## antipolar orthorhombic (Pbca) Hf0.5Zr0.5O2 with Al on 6.25% of the cation sites, Ce on 3.12% of the cation sites and compensating vacancies on 1.56% of the O sites, stress-free, one quasi-random Zr15Hf14Al2CeO63 cell
r2SCAN+rVV10 results
remark: not checked against measurements
E − E_Pca2_1: -9.2 meV per formula unit

## aluminum–gadolinium co-doped tetragonal ZrO₂ (P42/nmc), on 3.12% and 3.12% of cation sites respectively, with 1.56% of O sites vacant as compensation, zero pressure, one Zr₃₀AlGdO₆₃ SQS
r²SCAN results
remark: the same calculation in r2SCAN+rVV10 missed its lab check
E − E_Pca2_1: -4.5 meV per formula unit

## monoclinic Hf₀.₅Zr₀.₅O₂, space group P21/c, doped with indium (18.8% of cation sites) and containing 4.69% compensating oxygen vacancies, zero pressure, one Hf₁₃Zr₁₃In₆O₆₁ SQS
LDA results
remark: not checked against measurements; the polar phase is strongly distorted; a more distorted form of the stress-free polar phase is lower
E − E_Pca2_1: -42.1 meV per formula unit

## ZrO₂ in the monoclinic P21/c phase with cation-site fractions of 12.5% Gd and 6.25% Ti and a compensating O-site vacancy fraction of 3.12%, zero pressure, one Zr₂₆Gd₄Ti₂O₆₂ SQS
r²SCAN results
remark: not checked against measurements; the polar phase is strongly distorted
E − E_Pca2_1: -20.2 meV per formula unit

## tetragonal (P42/nmc) ZrO2 with La on 12.5% of the cation sites and compensating vacancies on 3.12% of the O sites, with the dopants filling adjacent cation planes in turn, normal to the polar phase's a axis, no external stress, supercell composition Zr₂₈La₄O₆₂
r²SCAN results
remark: the same calculation in r2SCAN+rVV10 missed its lab check; a more distorted form of the stress-free polar phase is lower; the tetragonal cell is distorted, and is tetragonal only on average
E − E_Pca2_1: -47.5 meV per formula unit

## antipolar orthorhombic (Pbca) ZrO2 with Ba on 3.12% of the cation sites and compensating vacancies on 1.56% of the O sites, stress-free, one quasi-random Zr31BaO63 cell
PBEsol results
remark: not checked against measurements
E − E_Pca2_1: -11.5 meV per formula unit

## antipolar orthorhombic (Pbca) ZrO2 with Pb on 3.12% of the cation sites and compensating vacancies on 1.56% of the O sites, stress-free, one quasi-random Zr31PbO63 cell
LDA results
remark: not checked against measurements
E − E_Pca2_1: -10.4 meV per formula unit

## monoclinic (P21/c) HfO2 with V on 12.5% of the cation sites and N on 6.25% of the anion sites, stress-free, one quasi-random Hf28V4O60N4 cell
PBEsol results
remark: not checked against measurements
E − E_Pca2_1: -46.1 meV per formula unit

## antipolar orthorhombic (Pbca) HfO2 with Al on 12.5% of the cation sites, Ce on 6.25% of the cation sites and compensating vacancies on 3.12% of the O sites, stress-free, one quasi-random Hf26Al4Ce2O62 cell
r2SCAN+rVV10 results
remark: not checked against measurements
E − E_Pca2_1: -12.0 meV per formula unit

## Pbca-phase ZrO₂:Ca (Ca on 3.12% of cation sites) with compensating vacancies on 1.56% and further uncompensated vacancies on 1.56% of O sites, zero pressure, one Zr₃₁CaO₆₂ SQS
r²SCAN results
remark: not checked against measurements
E − E_Pca2_1: -8.0 meV per formula unit

## yttrium–gadolinium co-doped tetragonal Hf₀.₅Zr₀.₅O₂ (P42/nmc), on 3.12% and 3.12% of cation sites respectively, with 1.56% of O sites vacant as compensation, zero pressure, one Hf₁₅Zr₁₅YGdO₆₃ SQS
r²SCAN results
remark: the same calculation in r2SCAN+rVV10 missed its lab check
E − E_Pca2_1: 25.4 meV per formula unit

## Sc-doped, O-deficient tetragonal ZrO₂ (P42/nmc) with Sc on 18.8% of cation sites and compensating vacancies on 4.69% of O sites, zero pressure, one Zr₂₆Sc₆O₆₁ SQS
r²SCAN results
remark: the same calculation in r2SCAN+rVV10 missed its lab check; a more distorted form of the stress-free polar phase is lower
E − E_Pca2_1: -49.4 meV per formula unit

## monoclinic (P21/c) HfO2 with Lu on 3.12% of the cation sites and Nb on 3.12% of the cation sites, stress-free, one quasi-random Hf30LuNbO64 cell
HSE06 on r2SCAN+rVV10 geometries results
remark: not checked against measurements
E − E_Pca2_1: -66.6 meV per formula unit

## tetragonal (P42/nmc) HfO2 with Y on 3.12% of the cation sites and Ta on 3.12% of the cation sites, stress-free, one quasi-random Hf30YTaO64 cell
HSE06 on r2SCAN+rVV10 geometries results
remark: the same calculation in r2SCAN+rVV10 missed its lab check
E − E_Pca2_1: 68.1 meV per formula unit

## ZrO₂ in the monoclinic P21/c phase with cation-site fractions of 12.5% La and 6.25% Ce and a compensating O-site vacancy fraction of 3.12%, zero pressure, one Zr₂₆La₄Ce₂O₆₂ SQS
r2SCAN+rVV10 results
remark: not checked against measurements; the polar phase is strongly distorted
E − E_Pca2_1: 44.3 meV per formula unit

## Sm-doped, O-deficient tetragonal Hf₀.₅Zr₀.₅O₂ (P42/nmc) with Sm on 6.25% of cation sites and compensating vacancies on 1.56% of O sites, zero pressure, one Hf₁₅Zr₁₅Sm₂O₆₃ SQS
HSE06 on r2SCAN+rVV10 geometries results
remark: the same calculation in r2SCAN+rVV10 missed its lab check; the tetragonal cell is distorted, and is tetragonal only on average
E − E_Pca2_1: 16.3 meV per formula unit

## monoclinic (P21/c) HfO2 with Y on 12.5% of the cation sites and compensating vacancies on 3.12% of the O sites, stress-free, one quasi-random Hf28Y4O62 cell
LDA results
remark: not checked against measurements
E − E_Pca2_1: -21.2 meV per formula unit

## antipolar orthorhombic (Pbca) HfO2 with Mo on 12.5% of the cation sites and compensating vacancies on 6.25% of the cation sites, stress-free, one quasi-random Hf26Mo4O64 cell
r²SCAN results
remark: not checked against measurements
E − E_Pca2_1: 19.5 meV per formula unit

## cerium-doped tetragonal-phase ZrO₂ (P42/nmc), doping level 3.12% of cation sites, zero pressure, one Zr₃₁CeO₆₄ SQS
r2SCAN+rVV10 results
remark: this method missed its lab check
E − E_Pca2_1: 21.2 meV per formula unit

## m-phase HfO₂ (P21/c) with a carbon content of 3.12% of all cations, zero pressure, one Hf₃₁CO₆₄ SQS
PBEsol results
remark: not checked against measurements
E − E_Pca2_1: -62.1 meV per formula unit

## Ga-doped orthorhombic Pbcn HfO₂ with 18.8% of cation sites doped and charge-compensating O vacancies on 4.69% of O sites, zero pressure, one Hf₂₆Ga₆O₆₁ SQS
r²SCAN results
remark: not checked against measurements
E − E_Pca2_1: -9.0 meV per formula unit

## Te-doped orthorhombic Pbcn Hf₀.₅Zr₀.₅O₂ with 3.12% of cation sites doped, zero pressure, one Zr₁₆Hf₁₅TeO₆₄ SQS
PBEsol results
remark: not checked against measurements
E − E_Pca2_1: 86.5 meV per formula unit

## (Ca, Mo) co-doped monoclinic HfO₂ (P21/c) with 6.25% Ca and 6.25% Mo on the cation sites, zero pressure, one Hf₂₈Ca₂Mo₂O₆₄ SQS
r²SCAN results
remark: not checked against measurements
E − E_Pca2_1: -45.9 meV per formula unit

## (Y, Mo) co-doped monoclinic ZrO₂ (P21/c) with 12.5% Y and 6.25% Mo on the cation sites, zero pressure, one Zr₂₆Y₄Mo₂O₆₄ SQS
HSE06 on r2SCAN+rVV10 geometries results
remark: not checked against measurements
E − E_Pca2_1: -40.0 meV per formula unit